FrBiPo2 (R-3m); r2SCAN+rVV10; energy separation between the two highest valence bands 0.00 eV
Mg4Se3S (Pmn2_1); r2SCAN+rVV10; energy separation between the two highest valence bands 0.00 eV
Ag2HgSnS4 (Pmn21); r2SCAN+rVV10; energy separation between the two highest valence bands 0.09 eV
LaSiBO5 (P3121); r²SCAN; energy separation between the two highest valence bands 0.60 eV
CuInS2 (R3m); r²SCAN; energy separation between the two highest valence bands 0.00 eV
InGaF6 (P-31c); r²SCAN; energy separation between the two highest valence bands 0.00 eV
Na2USn2S6 (C2/m); r2SCAN+rVV10; energy separation between the two highest valence bands 0.41 eV
KLiBe2F6 (C2/c); r²SCAN; energy separation between the two highest valence bands 0.00 eV